Calculated properties

CO on OCH3-functionalized α-cristobalite SiO2(101) (4.9 OCH3 per nm²), coverage 0.61 per nm², reacted: C2H3O (with CH3 from the surface, on O)
functional: rev-vdW-DF2//r²SCAN+rVV10
remark: not checked against measurements; other products may be lower
adsorption energy of the reacted state relative to the gas-phase molecule (negative if exothermic): -1.45 eV

CF2 adsorption on SH- and H-covered Ge(100)-2×1, one SH and one H per dimer, all SH on the same side of the row, coverage 0.78 per nm², reacted: CHF2 (with H from the surface, on Ge)
functional: rev-vdW-DF2//r²SCAN+rVV10
remark: not checked against measurements; other products may be lower
adsorption energy of the reacted state relative to the gas-phase molecule (negative if exothermic): -2.60 eV

In(CH3)3 on bare Re(0001), coverage 0.95 per nm², reacted: split into InCH3 (on Re) and 2 × CH3 (on Re), 2 In-C bonds opened
functional: r²SCAN+rVV10
remark: this method missed its lab check
adsorption energy of the reacted state relative to the gas-phase molecule (negative if exothermic): -4.25 eV

GaEt3 adsorbed on bare Ni(111), coverage 1.20 per nm², reacted: split into GaC2H5 (on Ni) and 2 × C2H5 (on Ni), 2 Ga-C bonds opened
functional: r²SCAN+rVV10
remark: this method missed its lab check; other products may be lower
adsorption energy of the reacted state relative to the gas-phase molecule (negative if exothermic): -2.89 eV

SiMe3Cl adsorbed on GaAs(110), with one OH on each top Ga and one H on each top As, coverage 0.74 per nm², reacted: split into SiC3H9 (on O) and Cl (on Ga), 1 Si-Cl bond opened
functional: rev-vdW-DF2//r²SCAN+rVV10
remark: not checked against measurements; the surface is metastable, as it has a lower form; other products may be lower
adsorption energy of the reacted state relative to the gas-phase molecule (negative if exothermic): -1.46 eV